Computed values

free-standing (101)-oriented anatase TiO2 film (I41/amd, 6 cation layers thick), 2×1 cell, bare, 1 Zr_Ti per 39 Å² cell, dopants in the outermost cation layer by LDA on r²SCAN+rVV10 geometries (remark: the same calculation in r2SCAN+rVV10 missed its lab check) -> segregation energy from the film's middle (negative if favorable) -0.133 eV per Zr